Calculations on interstitial Na in amorphous HfAl2O5 (q = +1, EF = Eg/2 above the VBM, average of the lowest-energy sites of all cells) with r2SCAN+rVV10 on r2SCAN geometries (remark: not checked against measurements; a learned potential made the glass; the glass settled further in some cells) yield a solution energy with bulk sodium as the reference state of -1.83 eV and an insertion energy relative to an isolated Na atom of -2.96 eV.
Calculations on iron on the nitrogen site in Ti2AlN (titanium aluminum nitride) (P6_3/mmc) with RPBE on r2SCAN geometries (remark: not checked against measurements) yield a defect formation energy of dissolved Fe, chemical potentials set by bulk Fe and N2 of 6.66 eV.
With PBEsol on r2SCAN geometries, we obtain for silver on the nitrogen site in divanadium nitride (V2N) (P-31m) (lowest-energy inequivalent site, rich limits bounded by the elemental phases or spontaneous vacancy formation, competing compounds not considered) (remark: not checked against measurements) an Ag impurity formation energy in the V-rich limit, referenced to bulk Ag of 5.71 eV and an Ag impurity formation energy in the N-rich limit, referenced to bulk Ag of 9.08 eV.
With r²SCAN, we obtain for interstitial Be in amorphous Ir45Ta55 (starting positions at the largest voids, after relaxation, mean over sites) (remark: not checked against measurements; a learned potential made the glass) a solution energy with bulk beryllium as the reference state of -0.77 eV and a solution energy at the easiest hop's saddle against bulk Be of 0.58 eV.
Calculations on interstitial Ti in amorphous SiO2 (charge state 0, averaged over the lowest-energy site in each cell) with HSE06 on r2SCAN geometries (remark: not checked against measurements; a learned potential made the glass) yield an insertion energy relative to an isolated Ti atom of -2.95 eV.
Calculations on S trapped at a vacancy of Ti in TiC (Fm-3m) (S next to 5 Ti and 6 C, host C displaced off the lattice sites, including the vacancy's formation, S taken from H2S with release of H2, removed Ti referred to the pure element) with PBEsol on rescaled r2SCAN geometries (remark: not checked against measurements) yield a solution energy without ZPE correction of 5.36 eV and a ΔE_sol (with r2SCAN ZPE correction) of 5.30 eV.
With RPBE on r2SCAN geometries, we obtain for beryllium at an interstitial site in TiAlN2 (titanium aluminum nitride) (I4_1/amd) (alloy with an ordered atomic arrangement) (remark: not checked against measurements) an E_sol(Be) vs. bulk Be of 4.09 eV.
With r²SCAN, we obtain for interstitial Ge in amorphous AlN (q = +1, EF = Eg/2 above the VBM, average of the lowest-energy sites of all cells) (remark: not checked against measurements; a learned potential made the glass; charge or spin leaves the guest in some cells) a solution energy with bulk germanium as the reference state of 2.38 eV and an insertion energy relative to an isolated Ge atom of -1.49 eV.
With PBEsol on r2SCAN geometries, we obtain for Pt on N's site in Nb4N3 (I4/mmm) (the lowest of the inequivalent sites) (remark: not checked against measurements) a defect formation energy of dissolved Pt, chemical potentials set by bulk Pt and N2 of 6.84 eV.
Calculations on lanthanum on the silicon site in pentatitanium trisilicide (Ti5Si3) (P6_3/mcm) (rich limits from the elemental reference phases or the onset of spontaneous vacancy formation, neglecting secondary compound phases) with RPBE on r2SCAN geometries (remark: not checked against measurements) yield a La impurity formation energy in the Ti-rich limit, referenced to bulk La of 3.44 eV and a La impurity formation energy in the Si-rich limit, referenced to bulk La of 5.44 eV.
With DD-PBE0 on r2SCAN geometries, we obtain for an extra beryllium atom in CH2-bridged organosilicate glass (SiCOH) with a CH2 bridge fraction of 0.25 (charge state 0, averaged over the lowest-energy site in each cell) (remark: not checked against measurements; the glass is a bond-switching model) an insertion energy relative to an isolated Be atom of -2.77 eV.
With RPBE on r2SCAN geometries, we obtain for interstitial Ga in IrSi (Pnma) (remark: not checked against measurements; it pushes an atom of Si off its site) an E_sol(Ga) vs. bulk Ga of 1.94 eV.
With r²SCAN, we obtain for interstitial Li in amorphous Mo2C (starting positions at the largest voids, after relaxation, mean over sites) (remark: not checked against measurements; a learned potential made the glass) a solution energy with bulk lithium as the reference state of 0.53 eV.
With r²SCAN, we obtain for an extra Sb atom in amorphous Ru37Ta37N26 (relaxed from the largest voids, mean over sites) (remark: not checked against measurements; a learned potential made the glass) a solution energy with bulk antimony as the reference state of 0.93 eV.
Calculations on an interstitial Ti atom in porous organosilicate glass (SiCOH) with two methyls per three Si atoms (q = +2, EF = Eg/2 above the VBM, average of the lowest-energy sites of all cells) with r2SCAN+rVV10 on r2SCAN geometries (remark: not checked against measurements; the glass is a bond-switching model) yield a solution energy with bulk titanium as the reference state of 2.18 eV and an insertion energy relative to an isolated Ti atom of -2.70 eV.
With r²SCAN, we obtain for gallium on the molybdenum site in Mo3Al intermetallic (Pm-3n) (remark: not checked against measurements) a heat of solution of gallium (references: bulk Ga and bulk Mo) of 1.31 eV.
Calculations on cadmium on the niobium site in niobium trialuminide (NbAl3) (I4/mmm) (rich limits from the elemental reference phases or the onset of spontaneous vacancy formation, neglecting secondary compound phases) with RPBE on r2SCAN geometries (remark: not checked against measurements) yield a Cd impurity formation energy in the Nb-rich limit, referenced to bulk Cd of 3.37 eV and a Cd impurity formation energy in the Al-rich limit, referenced to bulk Cd of 1.70 eV.
Calculations on Ag on Nb's site in NbC (Fm-3m) (rich limits set by the pure elements or spontaneous vacancies, ignoring other compounds) with r²SCAN (remark: not checked against measurements) yield an Ag impurity formation energy in the Nb-rich limit, referenced to bulk Ag of 4.52 eV and an Ag impurity formation energy in the C-rich limit, referenced to bulk Ag of 4.46 eV.
Calculations on carbon at an interstitial site in tungsten (W) (Pm-3n) (minimum-energy position, CN = 5 (C–W), via dissociation of CH4 into dissolved C and free H2) with r²SCAN (remark: this method missed its lab check on heats of solution) yield a solution energy without ZPE correction of 3.27 eV and a heat of solution with zero-point correction of 2.71 eV.
Calculations on one HF molecule in amorphous SiOₓ with x = 1.5 (modelled as Si44O66) (at one cell's lowest site, centred 2.63 Å from the nearest atom of the undisturbed glass, closest contact H to O 1.70 Å) with rev-vdW-DF2 on r2SCAN+rVV10 geometries (remark: not checked against measurements; the glass is a bond-switching model) yield an E_sol (vs. free gas, < 0 if bound) of -0.52 eV.
Calculations on the V_Ti–Ar complex in Ti2AlC (titanium aluminum carbide) (P6_3/mmc) (Ar with 5 Ti and 7 Al neighbours, one Al moved onto an Ti site, vacancy formation included, Ar from Ar gas, removed Ti referenced to the pure element) with RPBE on rescaled r2SCAN geometries (remark: not checked against measurements) yield a solution energy without ZPE correction of 6.63 eV and a ΔE_sol (with r2SCAN ZPE correction) of 6.67 eV.
Calculations on phosphorus at an interstitial site in trimolybdenum silicide (Mo3Si) (Pm-3n) (P at its most stable position, relative to P2 gas) with r2SCAN+rVV10 on rescaled r2SCAN geometries (remark: not checked against measurements) yield a solution energy without ZPE correction of 4.36 eV and a ΔE_sol (with r2SCAN ZPE correction) of 4.41 eV.
Calculations on interstitial Cl in Hf (P63/mmc) (most stable site, Cl next to 6 Hf, Cl taken from HCl with release of H2) with r2SCAN+rVV10 on rescaled r2SCAN geometries (remark: not checked against measurements) yield a solution energy without ZPE correction of 0.01 eV and a ΔE_sol (with r2SCAN ZPE correction) of 0.03 eV.
With PBEsol on r2SCAN geometries, we obtain for Ta on Mo's site in MoP (P-6m2) (rich limits set by the pure elements or spontaneous vacancies, ignoring other compounds) (remark: not checked against measurements) a Ta impurity formation energy in the Mo-rich limit, referenced to bulk Ta of -0.30 eV and a Ta impurity formation energy in the P-rich limit, referenced to bulk Ta of -1.82 eV.